Computed values

When AlGa4InN6 in No. 156 is calculated with PBE0@PBE, the calculated band-gap energy is 2.9 eV.

We ran HSE06 on a two-dimensional crystal of ScGe2SbS5 (both in-plane lattice constants changed by +1%) and found that its calculated band-gap energy is 1.2 eV.

When HfTiO4 in R-3m (on the lattice of HfZrO4) is calculated with PBE, the calculated band-gap energy is 1.4 eV. Measurements on HfTiO4 (orthorhombic, Pbcn) find an optical gap of 3.42 eV (film, annealed, indirect allowed transition, XPS Hf:Ti 0.38:0.62, optical absorption).

We ran GW (G0W0@PBE) on NbAlO4 in No. 115 and found that its calculated band-gap energy is 3.6 eV.